PtPdCsGe2 (I-4m2, #119) was studied in a learned potential, where its height above the crystal of the lowest other structure that a search finds, as a learned potential, and not DFT, relaxes both equals -2 meV per atom. Ta3SiB4 (Pmmm, #47) was studied in a learned potential, where its height above the crystal of the lowest other structure that a search finds, as a learned potential, and not DFT, relaxes both equals -95 meV per atom. Within a learned potential, KNiPtGe2 (F222) is found to have a height above the crystal of the lowest other structure that a search finds, as a learned potential, and not DFT, relaxes both of -30 meV per atom. bixbyite alumina was studied in a learned potential, where its height above the crystal of the lowest other structure that a search finds, as a learned potential, and not DFT, relaxes both equals -45 meV per atom.